| Crystal | System | Functional | Remark | Result |
|---|---|---|---|---|
| am-HfO2 with a surface F concentration of 6.7 at./nm² | surface Hf atom (bonded to 5 O and F, and to F of the adsorbate; 3.1 Å below the adsorbate-free surface's top heavy atom) beside intact adsorbed BF3, at a coverage of 0.84/nm² | r2SCAN on r2SCAN+rVV10 geometries | one small patch, and a learned potential made the glass; the surface is metastable, as it has a lower form | net Bader charge of the hafnium atom in the ground state 2.69 e; final-state partial charge on Hf from Bader analysis, including the charge of the core hole 2.83 e |
| single Hf atom on suspended graphene with a hexavacancy (one C6 ring missing) whose 6 rim atoms are each saturated with one F | at the relaxed adatom position | r2SCAN+rVV10 | - | electrons lost by Hf according to Bader charge analysis 1.12 e; Hirshfeld spin population of Hf, N↑ − N↓ 1.72 μ_B; spin moment of the whole cell (N↑ − N↓) 2 μ_B; r_min(Hf–C) 2.09 Å; r_min(Hf–F) 2.30 Å |
| monoclinic HfO2(010) film contacted on both sides by Mo(110) | Hf atom (bonded to 6 O at 2.05 to 2.25 Å; 2.2 Å from the defect's centre; 5.1 Å into the monoclinic HfO2(010) from the electrode's outer plane) at an O vacancy (4.0 Å into the monoclinic HfO2(010) from the electrode's outer plane) in a stack | r²SCAN | one small model of the interface | ground-state net Bader charge on the hafnium atom 2.44 e |
| substitutional Hf on the Zr site in amorphous Ni50Zr50 | site average | r²SCAN | a learned potential made the glass | electrons lost by Hf according to Bader charge analysis 1.11 e; Bader region volume of the Hf atom 15.9 Å3; Hf magnetic moment 0 μ_B; nearest-neighbor distance of Hf 2.53 Å |
| bare Cu(111) | Hf atom (bonded to 4 O, and to 2 Cu of the surface) of intact adsorbed Hf(OtBu)4, coverage 0.67 per nm² | r2SCAN on r2SCAN+rVV10 geometries | - | net Bader charge of the hafnium atom in the ground state 2.47 e; final-state partial charge on Hf from Bader analysis, including the charge of the core hole 2.36 e; core-hole-induced increase in the adsorbate's Bader electron count (overestimates CT) 0.84 |